Simulation summary

1. amorphous HfO2 with 6.7 OH per nm², N atom (bonded to 2 C and Hf, and to Hf of the surface) of intact adsorbed HfCp(NMe2)3, coverage 0.84 per nm²: r2SCAN+rVV10 (remark: one small patch, and a learned potential made the glass; at best metastable, as a reacted form is lower; a bond of the surface opens) shortest bond length N-C 1.47 Å, longest bond length N-C 1.48 Å, bond length N-Hf 2.30 Å, bond length N-Hf (to the surface) 2.33 Å, height above the adsorbate-free surface's top heavy atom 0.8 Å
2. amorphous multicomponent oxide with In, Ga and Zn cations in a mole ratio of 4:2:3, O atom (bonded to 3 In and 1 Zn; 3.90 Å from the defect) at an O vacancy (charge 0; the missing O was bonded to 2 In and 1 Ga; nearest metals Ga at 1.6 Å, In at 1.8 Å, In at 1.9 Å, In at 3.1 Å and Ga at 3.3 Å): r2SCAN (remark: such values missed their lab check; a learned potential made the glass) quadrupole coupling C_Q of ¹⁷O 2.52 MHz, field-gradient asymmetry η 0.80
3. cleavage reaction N2H4(a) → 2 NH2(a) on the NH-covered Ir(111) facet (7.8 NH per square nanometre), 1.03 nm² cell: optB88-vdW//rev-vdW-DF2 (remark: the same calculation in rev-vdW-DF2 missed its lab check on clean surfaces' barriers; the barrier may be too high, as the path starts above the reactants' lowest state; the layer rearranges into a higher form than its reference, and a lower one may exist; any barrier to entering the layer is left out) energy of the transition state relative to the gas-phase reactant -0.17 eV
4. pair of neutral O and Lu atoms in vacuum, lowest electronic state found, head-on collision, by centre-of-mass energy: scalar-relativistic PBE0 (remark: not checked against measurements) distance of closest approach (at 1 eV) 1.344 Å, distance of closest approach (at 3 eV) 1.307 Å, distance of closest approach (at 10 eV) 1.211 Å, distance of closest approach (at 30 eV) 1.059 Å, distance of closest approach (at 100 eV) 0.857 Å, distance of closest approach (at 300 eV) 0.669 Å